DFT results

With r2SCAN, we obtain for the (110) surface of MnNi2Zn (Fm-3m) (6.0 Å film) a magnetic moment of 1.22 μB per atom.
Calculations on the (110) Cu₃FeZr₄ surface (P4/mmm) (film thickness 9.0 Å) with PBEsol yield a magnetic moment of 0.02 μB per atom.
With HISS, we obtain for the (001) IrLi₂Na₂O₄ surface (C2/m) (film thickness 6.0 Å) a magnetic moment of 0.11 μB per atom.
With HISS, we obtain for the (101̄0) Al₂Fe₃Si surface (P6₃/mmc) (film thickness 8.3 Å) a magnetic moment of 1.22 μB per atom.
With LDA, we obtain for the (001) ordered K₀.₅Na₀.₅RuO₃ surface (C2/c) (film thickness 13.7 Å) (remark: not the ground state) a magnetic moment of 0.10 μB per atom.
Calculations on a film, in (001) orientation, of VScSb (~13 Å thick, indexed on the ordered crystal's axes, outermost Sc replaced by Y) with AM05 yield a magnetic moment of 0.05 μB per atom.
With TM, we obtain for orthorhombic copper germanate (Pmma) a magnetic moment of 0.20 μB per atom.
Calculations on double perovskite ReInSr₂O₆ with BLYP yield a magnetic moment of 0.20 μB per atom.
With HSE06, we obtain for a (100) film of Sc2Ni6Si (about 8 Å thick (on the ordered crystal's own axes), with Co for the outermost Ni) a magnetic moment of 0.54 μB per atom.
With r2SCAN, we obtain for iron distannide (I4/mcm) (remark: not the ground state) a magnetic moment of 0.71 μB per atom.
With PBEsol, we obtain for the (010) NiPdCo₄ surface (Amm2) (film thickness 5.1 Å) a magnetic moment of 1.38 μB per atom.
Calculations on ErNiAl (P-62m) with TASK yield a magnetic moment of 0.98 μB per atom. Measurements on it find a saturation moment per atom of 2.47 μB (Fe2P type, extrapolated from fields up to 20 kOe).
Calculations on Pd₄FeZr (F4̄3m) with LAK yield a magnetic moment of 0.54 μB per atom.
With r2SCAN, we obtain for Pt₄Pd₄Co (Cm) a magnetic moment of 0.51 μB per atom.
Calculations on the (010) Rh₃Ir₄Fe surface (C2/m) (film thickness 6.7 Å) with r2SCAN (remark: doubtful) yield a magnetic moment of 0.34 μB per atom.
With HSE06, we obtain for the (101̄0) Al₃MnY₃Si₂ surface (P6̄2m) (film thickness 11.8 Å) (remark: not the ground state) a magnetic moment of 0.36 μB per atom.
With r2SCAN, we obtain for the (100) Fe₅O₈ surface (C2/m) (film thickness 14.3 Å) a magnetic moment of 1.38 μB per atom.
Calculations on MoBr2Cl2 (C2/m) with r²SCAN+rVV10 yield a magnetic moment of 0.20 μB per atom.
Calculations on Ni₂Co₃ (R3̄m) with GAM yield a magnetic moment of 1.32 μB per atom. As measured, Co0.6Ni0.4 (alloy, Fm-3m) has a saturation moment per atom of 1.33 μB.
With r²SCAN+D3(BJ)-ATM, we obtain for GaRh₂V (I4/mmm) a magnetic moment of 0.22 μB per atom.
Calculations on the (0001) ZrFe₆Ge₄ surface (R3̄m) (film thickness 6.6 Å) with r2SCAN (remark: not the ground state) yield a magnetic moment of 1.55 μB per atom.
With HSE06, we obtain for the (001) CrCoP₂ surface (P2₁/m) (film thickness 5.8 Å) a magnetic moment of 0.77 μB per atom.
With PBEsol, we obtain for the (11-20) surface of Eu2O2S (P-3m1) (5.8 Å film) a magnetic moment of 2.40 μB per atom.
With LDA, we obtain for the (110) NiPtFe₄ surface (Pmmm) (film thickness 4.2 Å) a magnetic moment of 2.10 μB per atom.